Calculated properties

When Ga4PAsSb2 [Cm] is calculated with PW91, the calculated band gap is 0.00 eV.